* K2SrTc2O5F2 (I4/mmm), (001) surface: r²SCAN ionisation energy 2.03 eV
* Ta2Se5 (Pm): r2SCAN+rVV10 volume per atom 24.0 Å^3/atom
* Co2GeO5 (Pnnm): r2SCAN+U maximum on-site magnetic moment 1.75 μB, μ0M 0.25 T, energy by which FM order is favored over the best competing order 5 meV per magnetic atom
* Fe4N (P-4m2): r²SCAN maximum on-site magnetic moment 2.81 μB, μ0M 0.00 T, absolute spin polarisation at the Fermi level 0.00 %, energy by which FM order is favored over the best competing order -44 meV per magnetic atom; vs experimental value: Fe4N (γ' antiperovskite, Pm-3m): ordered moment = 2.98 μB (for Fe, corner site Fe I); Fe4N (γ', Pm-3m): saturation magnetisation = 1.8 T (298 K)
* Fe3RhO6 (Pna21): r2SCAN+U B0 190 GPa
* Zr2SbAsTe2 (Pmmn): r²SCAN formation energy -0.95 eV atom⁻¹
* lanthanum arsenide La2As3 (I-43d): the learned potential PET-MAD, at its own relaxed structure and not DFT's MLIP-relaxed volume 27.23 Å^3/atom, ML-potential energy of formation for structures optimised with the same potential -1.327 eV atom⁻¹, MLIP energy above competing phases (MLIP-relaxed structures) 136 meV/atom
* strontium lanthanum nickel telluride SrLa2NiTe5 (Pmmm): r²SCAN magnetic moment per atom 0.00 μB per atom
* NiMn2Sb2O10 (P42/mnm): r2SCAN+U altermagnetic (AM) stabilisation energy ΔE = min(E_non-AM) − min(EAM) -1.3 meV per magnetic atom
* TiTa3C (P21/m): GGA-PBEsol formation energy -0.38 eV atom⁻¹
* AgCu2PO4 (P-1): r2SCAN+rVV10 D_calc 5.90 g/cc, energy above the lowest-energy combination of other phases 47 meV/atom, cohesive energy of the solid 4.64 eV atom⁻¹, DOS(EF) 0.10 per eV per atom
* CoSbO2(PO4) (P21/c): r2SCAN+U+rVV10 D_calc 4.98 g/cc, energy above the lowest-energy combination of other phases 49 meV/atom
* ordered AgIn0.5Al0.5O2 (C2/m): r²SCAN D_calc 6.82 g/cc, energy above the lowest-energy combination of other phases 57 meV/atom, cohesive energy of the solid 4.54 eV atom⁻¹
* Sr2IrO5 (Pna21): HSE calculated min. direct gap 2.07 eV
* bismuth iron oxide Bi2Fe2O5 (I4/mmm): r2SCAN+U+rVV10 D_calc 7.88 g/cc, energy above the lowest-energy combination of other phases 232 meV/atom
* lead palladium titanium oxide PbPd2TiO5 (Cmmm): r²SCAN volume per atom 13.0 Å^3/atom